- Na2Mn3SiO6 [P31m]: HSE06 calculated minimum vertical gap between the valence and conduction bands 2.97 eV, mass density 3.56 g/cm^3, signed distance to the hull of all other phases (positive above) 24 meV/atom